Computed values

Calculations on ZnTe grown at 650 °C (anion share 0.93) with Cu at a doping level of 10^16.9 cm⁻³ with HSE (33% exact exchange) defect energies in mass action yield a log10 of the holes per cm³ of 16.89 and a supersaturation of -1.02 eV.
With VASP (mBJ), we obtain for 0.95 µm of AlInSb2, doped to 1e15 cm⁻³ a breakdown voltage of 27.5 V, a log10 of the tunnelling current at breakdown of -13.7 A/cm², an electrons' drift velocity at breakdown of 0.383 10⁷ cm/s and a field at which holes ionise 10⁴ times per cm of 0.305 MV/cm.
With HSE06, we obtain for rhombohedral Th2O2NF (#160) a calculated least direct gap of 4.54 eV, a density of 9.82 g/cm³ and an energy above competing phases of 35 meV/atom.
With r2SCAN, we obtain for tetragonal Ca2ScPt5B2 (#127) a formation energy of -0.79 eV per atom.
Calculations on trigonal BaPdBiH (#156) with r2SCAN+rVV10 yield a density of 7.86 g/cm³, a cohesive energy of 3.52 eV/atom and a states at Fermi level of 0.437 per eV per atom.
With HSE (33% exact exchange) defect energies in mass action, we obtain for SnS grown at 700 °C (anion share 1) with Na at a doping level of 10^19.95 cm⁻³ (remark: in holes, at the solubility limit) a log10 of the doping limit per cm³ of 20.23.
Calculations on monoclinic TaSbO4 (#15) with r2SCAN yield a formation energy of -2.42 eV per atom.
With r2SCAN+rVV10, we obtain for a rhombohedral CdGaI3(01-12) slab (#148) a surface energy of 0.17 J/m².
Calculations on NbN/HfO2 (2.5 nm)/SiO2 (0.4 nm) with 3 N in the oxygen plane with our DFT code (LDA) yield a threshold voltage of 0.200 V, a log10 of the gate leakage of -4.84 A/cm², an effective work function of 4.40 eV and a work of separation of 8.21 J/m².
With VASP (RPBE), we obtain for Pt/Os(0001) at −2% strain, 250 °C, 10000 Pa (remark: counted from water less hydrogen) an energy of adsorbed O of 1.88 eV.
Calculations on cubic Dy6Cu16Al7 (#225) with r2SCAN yield a volume of 15.8 Å³ per atom.
When SrSiO3 (C2/c) is measured, the formation enthalpy is -1633.9 kJ/mol (298 K). Calculations on cubic perovskite strontium metasilicate with r2SCAN+rVV10 yield a formation energy of -3.09 eV per atom.
Calculations on tetragonal ThRu2As2 (#139) with r2SCAN yield a net magnetic moment of 0.00 μB per atom.
With r2SCAN, we obtain for hexagonal LaNdAl6 (#187) a density of 4.25 g/cm³, an energy above competing phases of 3 meV/atom and a states at Fermi level of 0.35 per eV per atom.
With r2SCAN+rVV10, we obtain for tetragonal indium oxychloride (InOCl) (#129) a volume of 15.5 Å³ per atom.
With a fit to the RPA's screening (on r2SCAN's bands), we obtain for trigonal Ca2PbI6 (#162) an inverse range of the screening of 1.14 Å⁻¹.